Simulation summary

Zr3PtCu2Zn3 in P-62m was studied in TM, where its D(E) averaged from about 0.2 eV below to about 0.2 eV above EF equals 0.915 states/eV per atom.
Within r²SCAN, AuC₂Rb in P4/mmm, #123 (ε_[001] = -4.5%, uniaxial) is found to have an a-axis length of 4.495 Å, a unit-cell edge length c of 4.958 Å, a crystal density of 5.079 g/cm^3, an average nearest-neighbor distance of 1.884 Å, a shortest C–neighbor distance in the first coordination shell of 1.215 Å and a maximum distance from C to its first-shell neighbors of 1.215 Å.
CaCo₄Ge₄Sr in Cmmm, #65 was studied in PET-OMat-S (machine-learned potential), where its volume equals 17.1 Å³/atom.
ScCuAg in I4mm was studied in PET-OMat-S (machine-learned potential), where its Hill shear modulus equals 38.40 GPa, its VRH-averaged elastic modulus E equals 101.2 GPa, its elastic stiffness constant C11 equals 114.8 GPa, its elastic stiffness constant C12 equals 87.73 GPa, its elastic stiffness constant C13 equals 69.01 GPa and its elastic stiffness constant C33 equals 156.3 GPa.
Within PBEsol, ScZn₅ in F4̄3m, #216 is found to have a theoretical band-gap energy of 0.00 eV.
Within PBEsol+U, Cs2VMnF6 in Fm-3m is found to have a Hill shear modulus of 33.95 GPa, a VRH-averaged elastic modulus E of 87.40 GPa, an elastic stiffness constant C11 of 116.3 GPa, an elastic stiffness constant C12 of 44.56 GPa, an elastic stiffness constant C44 of 32.72 GPa and a largest local magnetic moment (spin contribution) of 4.472 Bohr magnetons.
GeMg₂SiSr₂ in Pmc2₁, #26 was studied in HSE06, where its harmonic average of the effective mass of holes over crystal directions equals 0.241 mₑ and its mixing energy relative to SrMgSi and SrMgGe in the Pnma structure equals 0.197 meV/atom.
CoCuAl2 in Cmme was studied in PBEsol (remark: doubtful), where its EPC constant λ equals 0.109 and its mean free path of electrons at 300 K equals 68.07 nm.
Within SCAN+rVV10, InO₃Sb in Pna2₁, #33 is found to have a harmonic average of the effective mass of holes over crystal directions of 1.634 mₑ.
B₂Cl₃I₃ in Pm, #6 was studied in LDA, where its Hill shear modulus equals 3.20 GPa, its VRH-averaged elastic modulus E equals 8.56 GPa and its polycrystalline Poisson's ratio ν (Hill average) equals 0.336.
Within HSE06, BiPd₄Sn in F4̄3m, #216 (keeping the Ag₄SnBi lattice) is found to have a wavenumber of the lowest-lying optical phonon at the Brillouin zone centre (negative if imaginary) of -79.96 cm-1.
AlBNP in Pmm2, #25 was studied in PBEsol, where its D(E) averaged from about 0.2 eV below to about 0.2 eV above EF equals 0.168 states/eV per atom and its mean carrier speed at the Fermi energy equals 8.394 10⁵ m/s.
Within SevenNet-0 (machine-learned potential), Nb2NiSi2 in Immm is found to have a volume of 14.5 Å³/atom.
Within PBEsol, As₄BeCaSi₂ in I4̄, #82 is found to have a formation energy from the elements of -0.18 eV atom⁻¹.
Within vdW-DF3-opt1, BrF₄I₃Pb₄ in I4mm, #107 is found to have a formation energy from the elements of -1.76 eV atom⁻¹.
Within DD-PBE0, BiInO₈Ta₂ in P1̄, #2 is found to have a theoretical band-gap energy of 4.67 eV.